DFT results

Crystal  System  Functional  Remark  Result
Cl diffusion along the coincidence interface of Cu(111) with O-terminated α-quartz SiO2(0001)  matched at 4:1 surface cells, rotated by 0°, SiO2 strained by 2.8% and 2.8%  r2SCAN  this method missed its lab check; an idealized interface  Q = E_f + Em along [-101] (E_f = 0 if no defect must form) 1.74 eV; Q = E_f + Em along [1-21] (E_f = 0 if no defect must form) 1.74 eV
Al interface diffusion at the Ru(0001) ∥ TiN(111) CSL interface (Ti termination)  matched at 16:13 surface cells, rotated by 13.9°, TiN strained by 0.3% and 0.3%  RPBE  the same calculation in r2SCAN missed its lab check; an idealized interface  Q = E_f + Em along [2-1-10] (E_f = 0 if no defect must form) 3.43 eV; Q = E_f + Em along [01-10] (E_f = 0 if no defect must form) 3.43 eV; minimum activation energy over directions, referenced to bulk diffusion -1.01 eV; lowest grain-boundary diffusion activation energy relative to bulk, including the segregation energy -1.26 eV
Ge diffusion along the coincident-site Rh(111)/Al2O3(0001) heterointerface (Al-terminated α-Al2O3)  matched at 3:1 surface cells, rotated by 30°, Al2O3 strained by -2.2% and -2.2%  PBEsol  the same calculation in r2SCAN missed its lab check; an idealized interface; the cell's two interfaces act on each other across the thin layer  Q = E_f + Em along [-101] (E_f = 0 if no defect must form) 2.18 eV; Q = E_f + Em along [1-21] (E_f = 0 if no defect must form) 2.18 eV; minimum activation energy over directions, referenced to bulk diffusion -1.27 eV; lowest grain-boundary diffusion activation energy relative to bulk, including the segregation energy -1.58 eV
diffusion of Cl along the (10-11)[1-210] symmetric tilt GB in hcp Ru  -  PBEsol  the same calculation in r2SCAN missed its lab check  Q = E_f + Em along [1-210] (E_f = 0 if no defect must form) 2.61 eV; Q = E_f + Em along [10-1-2] (E_f = 0 if no defect must form) 4.06 eV; minimum activation energy over directions, referenced to bulk diffusion -1.47 eV; lowest grain-boundary diffusion activation energy relative to bulk, including the segregation energy -2.19 eV
Zr diffusion along the Σ13 (320)[001] symmetric tilt grain boundary in fcc Cu  -  r2SCAN  this method missed its lab check  Q = E_f + Em along [001] (E_f = 0 if no defect must form) 1.48 eV; Q = E_f + Em along [2-30] (E_f = 0 if no defect must form) 2.17 eV
Cl diffusion along the Cu(111)/Ru(0001) coincidence interface  matched at 13:12 surface cells, rotated by 16.1°, Ru strained by -2.7% and -2.7%  r2SCAN  this method missed its lab check; an idealized interface  Q = E_f + Em along [-101] (E_f = 0 if no defect must form) 1.56 eV; Q = E_f + Em along [1-21] (E_f = 0 if no defect must form) 1.56 eV; minimum activation energy over directions, referenced to bulk diffusion 0.11 eV; lowest grain-boundary diffusion activation energy relative to bulk, including the segregation energy -0.41 eV
Ag diffusion in bulk Rh  -  PBEsol  the same calculation in r2SCAN missed its lab check  total activation energy for diffusion 3.82 eV
Ti diffusion along the coincidence interface of Ru(0001) with Si-terminated 3C-SiC(111)  matched at 4:3 surface cells, rotated by 30°, SiC strained by 1.4% and 1.4%  PBEsol  the same calculation in r2SCAN missed its lab check; an idealized interface  Q = E_f + Em along [2-1-10] (E_f = 0 if no defect must form) 4.70 eV; Q = E_f + Em along [01-10] (E_f = 0 if no defect must form) 4.70 eV; minimum activation energy over directions, referenced to bulk diffusion -0.63 eV; lowest grain-boundary diffusion activation energy relative to bulk, including the segregation energy -1.58 eV
Mn diffusion along the coincidence interface of Cu(001) with TiN(001)  matched at 13:9 surface cells, rotated by 33.7°, TiN strained by 1.5% and 1.5%  r2SCAN  this method missed its lab check; an idealized interface; may depend on the cell's width  Q = E_f + Em along [110] (E_f = 0 if no defect must form) 1.50 eV; Q = E_f + Em along [-110] (E_f = 0 if no defect must form) 1.50 eV; minimum activation energy over directions, referenced to bulk diffusion -0.39 eV; lowest grain-boundary diffusion activation energy relative to bulk, including the segregation energy -0.87 eV
Re diffusion along the Σ5 (310)[001] symmetric tilt grain boundary in fcc Ir  -  r2SCAN  this method missed its lab check; may depend on the cell's width  Q = E_f + Em along [1-30] (E_f = 0 if no defect must form) 2.86 eV
F diffusion along the coherent interface of W(001) with TiN(001)  matched at 1:1 surface cells, rotated by 0°, TiN strained by 5.9% and 5.9%  RPBE  the same calculation in r2SCAN missed its lab check; an idealized interface; metastable, as the host can rebuild around the defect  Q = E_f + Em along [010] (E_f = 0 if no defect must form) 0.69 eV; Q = E_f + Em along [-100] (E_f = 0 if no defect must form) 0.69 eV; minimum activation energy over directions, referenced to bulk diffusion -0.45 eV; lowest grain-boundary diffusion activation energy relative to bulk, including the segregation energy -2.28 eV
interphase-boundary diffusion of C along coincidence-matched Rh(111)/Ta-terminated WC-prototype TaN(0001)  matched at 16:13 surface cells, rotated by 13.9°, TaN strained by 1.5% and 1.5%  r2SCAN  this method missed its lab check; an idealized interface; metastable, as the host can rebuild around the defect  Q = E_f + Em along [-101] (E_f = 0 if no defect must form) 2.12 eV; Q = E_f + Em along [1-21] (E_f = 0 if no defect must form) 2.12 eV; minimum activation energy over directions, referenced to bulk diffusion 0.50 eV; lowest grain-boundary diffusion activation energy relative to bulk, including the segregation energy -0.27 eV
Sn migration along the Ti-terminated Ir(111)/TiN(111) coincidence interface  matched at 16:13 surface cells, rotated by 13.9°, TiN strained by 0.8% and 0.8%  RPBE  the same calculation in r2SCAN missed its lab check; an idealized interface; metastable, as the host can rebuild around the defect  Q = E_f + Em along [-101] (E_f = 0 if no defect must form) 3.26 eV; Q = E_f + Em along [1-21] (E_f = 0 if no defect must form) 3.26 eV; minimum activation energy over directions, referenced to bulk diffusion -0.36 eV; lowest grain-boundary diffusion activation energy relative to bulk, including the segregation energy -0.73 eV
intergranular diffusion of ruthenium along the Σ3(111)[1-10] symmetrical tilt boundary of bcc molybdenum  -  RPBE  the same calculation in r2SCAN missed its lab check  Q = E_f + Em along [1-10] (E_f = 0 if no defect must form) 2.02 eV; Q = E_f + Em along [11-2] (E_f = 0 if no defect must form) 2.02 eV; minimum activation energy over directions, referenced to bulk diffusion -1.48 eV; lowest grain-boundary diffusion activation energy relative to bulk, including the segregation energy -2.55 eV
Si self-diffusion along the Σ9 (221)[1-10] symmetric tilt grain boundary in diamond-cubic Si  charge 0  PBEsol  not checked against measurements  Q = E_f + Em along [1-10] (E_f = 0 if no defect must form) 2.62 eV; Q = E_f + Em along [11-4] (E_f = 0 if no defect must form) 3.49 eV
GB diffusion of Ti in the Σ5 (210)[001] symmetric tilt GB of fcc Al  -  PBEsol  the same calculation in r2SCAN missed its lab check; may depend on the cell's width  Q = E_f + Em along [001] (E_f = 0 if no defect must form) 1.30 eV; Q = E_f + Em along [1-20] (E_f = 0 if no defect must form) 1.42 eV; minimum activation energy over directions, referenced to bulk diffusion -0.97 eV; lowest grain-boundary diffusion activation energy relative to bulk, including the segregation energy -1.09 eV
H diffusion along the coincidence interface of Mo(110) with N-terminated wurtzite AlN(000-1)  matched at 6:5 surface cells, rotated by 19.5°, AlN strained by 1.4% and -0.6%  RPBE  the same calculation in r2SCAN missed its lab check; an idealized interface  Q = E_f + Em along [-111] (E_f = 0 if no defect must form) 0.67 eV; Q = E_f + Em along [1-12] (E_f = 0 if no defect must form) 0.67 eV; minimum activation energy over directions, referenced to bulk diffusion 0.51 eV; lowest grain-boundary diffusion activation energy relative to bulk, including the segregation energy -0.01 eV
C diffusion along the coincidence interface of Ru(0001) with two sheets of graphene  matched at 13:16 surface cells, rotated by 13.9°, graphene strained by -1% and -1%  RPBE+D4  the same calculation in r2SCAN missed its lab check; an idealized interface; its electronic state is unsure; its dispersion energy is unsure  Q = E_f + Em along [2-1-10] (E_f = 0 if no defect must form) 1.05 eV; Q = E_f + Em along [01-10] (E_f = 0 if no defect must form) 1.05 eV; minimum activation energy over directions, referenced to bulk diffusion -0.45 eV; lowest grain-boundary diffusion activation energy relative to bulk, including the segregation energy -0.86 eV
F GB diffusion, Σ13 (510)[001] symmetric tilt boundary in bcc W  -  RPBE  the same calculation in r2SCAN missed its lab check  Q = E_f + Em along [001] (E_f = 0 if no defect must form) 0.68 eV; Q = E_f + Em along [1-50] (E_f = 0 if no defect must form) 3.40 eV; minimum activation energy over directions, referenced to bulk diffusion -0.46 eV; lowest grain-boundary diffusion activation energy relative to bulk, including the segregation energy -3.82 eV
interfacial diffusion of Y at the Rh(111)/α-quartz SiO2(0001) coincidence interface with O termination  matched at 13:4 surface cells, rotated by 13.9°, SiO2 strained by -1.5% and -1.5%  r2SCAN  this method missed its lab check; an idealized interface  Q = E_f + Em along [-101] (E_f = 0 if no defect must form) 3.22 eV; Q = E_f + Em along [1-21] (E_f = 0 if no defect must form) 3.22 eV
C diffusion along the coincidence interface of Mo(110) with Si-terminated 3C-SiC(111)  matched at 6:5 surface cells, rotated by 19.5°, SiC strained by 2.3% and 0.2%  PBEsol  the same calculation in r2SCAN missed its lab check; an idealized interface  Q = E_f + Em along [-111] (E_f = 0 if no defect must form) 1.22 eV; Q = E_f + Em along [1-12] (E_f = 0 if no defect must form) 1.87 eV; minimum activation energy over directions, referenced to bulk diffusion -0.12 eV; lowest grain-boundary diffusion activation energy relative to bulk, including the segregation energy -1.67 eV
C diffusion along the coincidence interface of Cu(111) with two sheets of 2H-MoS2  matched at 19:12 surface cells, rotated by 6.6°, MoS2 strained by -0.2% and -0.2%  RPBE+D4  the same calculation in r2SCAN missed its lab check; an idealized interface  Q = E_f + Em along [-101] (E_f = 0 if no defect must form) 0.94 eV; Q = E_f + Em along [1-21] (E_f = 0 if no defect must form) 0.94 eV; minimum activation energy over directions, referenced to bulk diffusion -0.29 eV; lowest grain-boundary diffusion activation energy relative to bulk, including the segregation energy -0.50 eV
Sn interfacial diffusion along the coincidence boundary between Rh(111) and 3C-SiC(111) terminated by Si  matched at 4:3 surface cells, rotated by 30°, SiC strained by 0.7% and 0.7%  RPBE  the same calculation in r2SCAN missed its lab check; an idealized interface  Q = E_f + Em along [-101] (E_f = 0 if no defect must form) 2.73 eV; Q = E_f + Em along [1-21] (E_f = 0 if no defect must form) 2.73 eV; minimum activation energy over directions, referenced to bulk diffusion -0.43 eV; lowest grain-boundary diffusion activation energy relative to bulk, including the segregation energy -0.56 eV
carbon diffusion along the Σ11 (113)[1-10] symmetric tilt grain boundary in face-centered cubic gold  -  PBEsol  the same calculation in r2SCAN missed its lab check  Q = E_f + Em along [1-10] (E_f = 0 if no defect must form) 0.73 eV; Q = E_f + Em along [33-2] (E_f = 0 if no defect must form) 0.88 eV; minimum activation energy over directions, referenced to bulk diffusion 0.22 eV; lowest grain-boundary diffusion activation energy relative to bulk, including the segregation energy -0.50 eV
Zr migration along the Ti-terminated Rh(111)/TiN(111) coincidence interface  matched at 16:13 surface cells, rotated by 13.9°, TiN strained by -0.4% and -0.4%  PBEsol  the same calculation in r2SCAN missed its lab check; an idealized interface; metastable, as the host can rebuild around the defect  Q = E_f + Em along [-101] (E_f = 0 if no defect must form) 3.42 eV; Q = E_f + Em along [1-21] (E_f = 0 if no defect must form) 3.42 eV; minimum activation energy over directions, referenced to bulk diffusion -0.38 eV; lowest grain-boundary diffusion activation energy relative to bulk, including the segregation energy -0.41 eV
N interface diffusion at the Mo(110) ∥ TiN(111) CSL interface (Ti termination)  matched at 14:13 surface cells, rotated by 0.8°, TiN strained by 0.2% and -2.7%  RPBE  the same calculation in r2SCAN missed its lab check; an idealized interface  Q = E_f + Em along [-111] (E_f = 0 if no defect must form) 2.04 eV; Q = E_f + Em along [1-12] (E_f = 0 if no defect must form) 2.04 eV; minimum activation energy over directions, referenced to bulk diffusion 1.36 eV; lowest grain-boundary diffusion activation energy relative to bulk, including the segregation energy -1.23 eV
C diffusion along the Σ11 (113)[1-10] symmetric tilt grain boundary in fcc Ag  -  r2SCAN  this method missed its lab check  Q = E_f + Em along [1-10] (E_f = 0 if no defect must form) 0.77 eV; Q = E_f + Em along [33-2] (E_f = 0 if no defect must form) 0.95 eV; minimum activation energy over directions, referenced to bulk diffusion -0.08 eV; lowest grain-boundary diffusion activation energy relative to bulk, including the segregation energy -0.39 eV
Zr diffusion along the coincident-site Cu(111)/Al2O3(0001) heterointerface (Al-terminated α-Al2O3)  matched at 13:4 surface cells, rotated by 13.9°, Al2O3 strained by -4.2% and -4.2%  PBEsol  the same calculation in r2SCAN missed its lab check; an idealized interface; metastable, as the host can rebuild around the defect; the cell's two interfaces act on each other across the thin layer  Q = E_f + Em along [-101] (E_f = 0 if no defect must form) 2.89 eV; Q = E_f + Em along [1-21] (E_f = 0 if no defect must form) 2.89 eV; minimum activation energy over directions, referenced to bulk diffusion 1.22 eV; lowest grain-boundary diffusion activation energy relative to bulk, including the segregation energy -1.68 eV